β-Ga2O3/β-AlGaO3 on β-AlGaO3(001)
functional: a dielectric-dependent hybrid + SOC
electron barrier from the first layer into the second: 0.994 eV
calculated first layer's gap: 5.256 eV
calculated second layer's gap: 6.349 eV

a-La$_{0.6}$Tm$_{0.4}$O$_{1.5}$/4H-SiC interface
functional: r²SCAN with hybrid band edges
remark: a learned potential made the glass; this method failed a lab check: barrier for electrons; 4f levels left out
electron barrier: 0.132 eV

monoclinic BeP$_2$(110)/rhombohedral Sr$_2$NI(11-20) heterojunction
functional: r²SCAN+rVV10 with HSE06 band edges
valence offset (film less substrate): 0.73 eV
conduction offset (film less substrate): -0.52 eV

film of Os(0001) on CaO(001) (rock salt structure)
functional: r²SCAN+rVV10 with HSE06 band edges
electron barrier: 2.77 eV

P21 HfZrO4(001) [ferroelectric hafnia (100)] on Fm-3m BaSe(100)
functional: r²SCAN+rVV10 with HSE06 band edges
valence offset (film less substrate): -2.14 eV
conduction offset (film less substrate): 0.92 eV

ZrW2 on Ge(001)
functional: r²SCAN
interface energy: 0.03 J/m²

Fm-3m CaTe(100) on P42/nmc HfO2(001)
functional: r²SCAN+rVV10 with HSE06 band edges
valence offset (film less substrate): 3.97 eV
conduction offset (film less substrate): -0.31 eV

tetragonal SrGa$_4$(112) on a cubic CdTe(110) substrate
functional: r²SCAN+rVV10
shortest distance across: 2.59 Å
interface dipole: -0.88 eV

I4/mcm CuAl2(211) on P42/m La2Pd2O5(110)
functional: r²SCAN+rVV10
remark: this method failed a lab check: work of separation
work of separation: 2.42 J/m²

hexagonal NbN(10-10) contact to monoclinic Ag$_2$SiS$_3$(001)
functional: r²SCAN+rVV10 with HSE06 band edges
remark: this method failed a lab check: a barrier's change between two metals on one substrate
electron barrier: 1.94 eV
hole barrier: 0.56 eV

tetragonal Ir$_3$Si(001) on a hexagonal CdSe(11-20) substrate
functional: r²SCAN+rVV10
remark: this method failed a lab check: work of separation
work of separation: 2.28 J/m²

hexagonal TaGe$_2$(0001) contact to rhombohedral Ga$_2$O$_3$(0001)
functional: r²SCAN+rVV10 with HSE06 band edges
remark: this method failed a lab check: a barrier's change between two metals on one substrate
electron barrier: 1.04 eV
hole barrier: 3.59 eV

cubic TaRuSb(110)/orthorhombic La$_2$TiO$_5$(001) heterojunction
functional: r²SCAN+rVV10 with HSE06 band edges
valence offset (film less substrate): 3.31 eV
conduction offset (film less substrate): -0.54 eV

hexagonal Nb$_4$AlC$_3$(0001) on an orthorhombic AuSn$_4$(010) substrate
functional: r²SCAN+rVV10
work of separation: 3.07 J/m²
shortest distance across: 2.92 Å
contact potential: 0.22 eV

a-Sm$_{0.8}$Sc$_{0.2}$O$_{1.5}$/4H-SiC interface
functional: dielectric-dependent PBE0
remark: a learned potential made the glass; 4f levels left out
calculated insulator gap: 5.462 eV

AlN(0001) covered by TiOs
functional: r²SCAN with HSE06 band edges
remark: this method failed its lab check
electron barrier: 1.36 eV
hole barrier: 4.25 eV

SiGe(001) covered by HfN
functional: r²SCAN with HSE06 band edges
remark: this method failed its lab check
electron barrier: 0.82 eV
hole barrier: 0.21 eV

tetragonal AgGaTe$_2$(101) on a tetragonal Si$_3$Ge(112) [diamond structure (110)] substrate
functional: r²SCAN+rVV10
work of separation: 1.16 J/m²
shortest distance across: 2.37 Å
interface dipole: -0.38 eV

crystalline NiRe in contact with a-Al$_2$O$_3$, with 4.5 interfacial O atoms per nm²
functional: r²SCAN with HSE06 band edges
remark: a learned potential made the glass; doubtful
hole barrier: 3.118 eV

TiSi$_2$(111) (Fddd) on a monoclinic SrNb$_2$O$_6$(011) substrate
functional: r²SCAN+rVV10
remark: this method failed a lab check: work of separation
work of separation: 0.82 J/m²

crystalline Ta$_3$WN$_4$ in contact with a-HfSiO$_4$, with 7 interfacial O atoms per nm²
functional: r²SCAN
remark: a learned potential made the glass; this method failed its lab check
effective work function: 5.615 eV

rhombohedral GeSb$_2$Te$_4$(0001) on a trigonal CaCd$_2$As$_2$(0001) substrate
functional: r²SCAN+rVV10
work of separation: 0.51 J/m²
shortest distance across: 2.97 Å
interface dipole: 0.41 eV

rhombohedral CuCrO$_2$(1-102) on a tetragonal MgF$_2$(100) substrate
functional: r²SCAN+rVV10
work of separation: 0.86 J/m²
shortest distance across: 1.98 Å
interface dipole: -0.74 eV

I4/mmm SrO2(001) on F-43m BP(110)
functional: r²SCAN+rVV10
work of separation: 1.11 J/m²
shortest distance across: 1.31 Å
interface dipole: -0.12 eV

cubic CdS(110) on a cubic K$_2$Pt(110) substrate
functional: r²SCAN+rVV10
work of separation: 0.76 J/m²
shortest distance across: 2.62 Å
interface dipole: 1.76 eV

PbI$_2$/Mo$_x$W$_{1-x}$S$_2$ (x = 0.75) heterobilayer
functional: r²SCAN+rVV10 with HSE06 band edges
remark: this method failed a lab check: barrier for holes
hole barrier from the lower sheet into the upper: 0.642 eV

orthorhombic Mg$_2$SiO$_4$(100) on a hexagonal MoTe$_2$(0001) substrate
functional: r²SCAN+rVV10
work of separation: 0.43 J/m²
shortest distance across: 2.91 Å
interface dipole: 0.21 eV

Bi(0001)–1L-MoSSe (Se side down) interface
functional: r²SCAN+rVV10
unrelaxed work of separation: 0.281 J/m²
spacing: 3.418 Å
work function of the contact: 3.920 eV
change of vacuum level on adding the sheet: 0.790 eV

a-Zr$_{0.6}$Ga$_{0.4}$O$_{1.8}$/Si interface
functional: dielectric-dependent PBE0
remark: a learned potential made the glass; this method failed its lab check
calculated insulator gap: 5.523 eV

tetragonal CuGaS$_2$(110) on a cubic GaP(110) substrate
functional: r²SCAN+rVV10
work of separation: 1.65 J/m²
shortest distance across: 2.23 Å
interface dipole: 0.11 eV

V$_3$Al in contact with a-HfO$_2$
functional: r²SCAN with HSE06 band edges
remark: a learned potential made the glass; doubtful
hole barrier: 4.163 eV

tetragonal ZnSnSb$_2$(110)/cubic TaRuSb(110) heterojunction
functional: r²SCAN+rVV10 with HSE06 band edges
valence offset (film less substrate): 0.14 eV
conduction offset (film less substrate): -0.75 eV